Crystal & Case & Theory & Remark & Result \\
\hline
TiN(111), with a full layer of NH in the places of the next N & reaction N-H* + ZrCl4 → N-ZrCl3* + HCl (first ligand exchange), 0.93 nm² cell & r²SCAN+rVV10 & - & transition-state interatomic distance of the H–Cl bond made in the reaction 1.44 Å; transition-state interatomic distance of the Zr–N bond made in the reaction 2.21 Å; d(N–H) at the TS (bond cleaved) 1.52 Å; d(Zr–Cl) at the TS (bond cleaved) 3.31 Å; lower bound on the imaginary vibrational wavenumber of the transition state 278 cm⁻¹ \\
zinc-blende ZnS(110) with 1 ML H$_{2}$S relative to surface Zn, 1/3 ML of it dissociated into SH and H & reaction S-H* + TiCl4 → S-TiCl3* + HCl (first ligand exchange), 1.22 nm² cell & r²SCAN+rVV10 & the reference surface relaxed to a lower form & transition-state interatomic distance of the H–Cl bond made in the reaction 1.46 Å; transition-state interatomic distance of the Ti–S bond made in the reaction 2.65 Å; d(S–H) at the TS (bond cleaved) 1.74 Å; d(Ti–Cl) at the TS (bond cleaved) 2.71 Å; lower bound on the imaginary vibrational wavenumber of the transition state 125 cm⁻¹ \\
hydroxyl-terminated α-Al$_{2}$O$_{3}$(0001), 15.3 bridging OH per nm² & reaction O-H* + (O)2MoCl3* → (O)3MoCl2* + HCl (later ligand exchange; following O-H* + MoCl5 → O-MoCl4* + HCl and then O-H* + O-MoCl4* → (O)2MoCl3* + HCl; the grafted Mo is bonded to two O and one OH of the surface), 1.37 nm² cell & r²SCAN+rVV10 & - & transition-state interatomic distance of the H–Cl bond made in the reaction 1.72 Å; d(O–H) at the TS (bond cleaved) 1.10 Å; d(Mo–Cl) at the TS (bond cleaved) 3.38 Å; lower bound on the imaginary vibrational wavenumber of the transition state 45 cm⁻¹ \\
amorphous SiO2 with 4.1 OH per nm² & reaction O-H* + O-NbCl4* → (O)2NbCl3* + HCl (later ligand exchange; following O-H* + NbCl5 → O-NbCl4* + HCl; the grafted Nb is bonded to one O and one OH of the surface), 1.45 nm² cell & r²SCAN+rVV10 & one patch of a glass that a learned potential made & transition-state interatomic distance of the H–Cl bond made in the reaction 1.63 Å; d(O–H) at the TS (bond cleaved) 1.16 Å; d(Nb–Cl) at the TS (bond cleaved) 2.62 Å; lower bound on the imaginary vibrational wavenumber of the transition state 131 cm⁻¹ \\